DFT results

Q: What does evGW@r²SCAN give for BeZnTe2 (Pmn21)?
A: The calculated smallest direct gap is 2.837 eV.

Task: estimate the PBEsol result for B-Ta<sub>2</sub>O<sub>5</sub>.
Answer: static permittivity 32
In experiments on Ta2O5 (phase not stated), the static permittivity is 26 (approximate).

Task: estimate the r2SCAN result for Cu2La2Sb2N (I4/mmm).
Answer: density 6.888 g/cm³, mean distance to the nearest neighbour 2.474 Å, lattice constant a 4.530 Å, lattice constant c 15.57 Å and mean distance from the Cu site to its 2 nearest neighbours 2.265 Å

Q: What does rMS-RPBEl give for PbSiO<sub>4</sub> (Cmmm) (with the lattice vectors of SnSiO<sub>4</sub>)?
A: The calculated smallest direct gap is 0.963 eV.

Task: estimate the PET-OMat-S (machine-learned potential) result for W<sub>5</sub>Ta (Cmmm).
Answer: bulk modulus 277 GPa

Q: What does PET-MAD-S 1.6 (machine-learned potential) give for CuCd<sub>2</sub>Ti<sub>6</sub> (Fmmm) (+2.25% strain along [010], no Poisson relaxation) (remark: without LO-TO splitting)?
A: The top optical phonon is 266 cm-1.

Task: estimate the PBEsol result for Ti2Al3 (Fdd2).
Answer: density of states within about 0.2 eV of the Fermi level 0.578 states/eV per atom, shear modulus (Hill average) 78.07 GPa, Young's modulus (Hill average) 191.1 GPa, Poisson's ratio (Hill average) 0.224, longitudinal speed of sound in a polycrystal 7.692 km/s and transverse speed of sound in a polycrystal 4.589 km/s

Q: What does PBEsol give for Al<sub>2</sub>GaP<sub>3</sub> (C222<sub>1</sub>)?
A: The calculated band gap is 1.5 eV.

Q: What does HSE12s give for AgV<sub>2</sub> (Fmmm) (remark: without LO-TO splitting)?
A: The top optical phonon is 321 cm-1.

Task: estimate the r2SCAN result for Ti<sub>4</sub>CN<sub>2</sub> (I4/mmm).
Answer: volume 11 Å³/atom

Q: What does SevenNet-0 (machine-learned potential) give for TiCa<sub>2</sub>O<sub>4</sub> (Pbam)?
A: The lowest optical phonon at the zone centre (negative if imaginary) is -210.1 cm⁻¹.

Task: estimate the r²SCAN+SOC result for Al<sub>7</sub>AgCa<sub>2</sub> (P-4m2) (with the lattice vectors of La<sub>2</sub>AgAl<sub>7</sub>).
Answer: density of states within about 0.2 eV of the Fermi level 0.250 states/eV per atom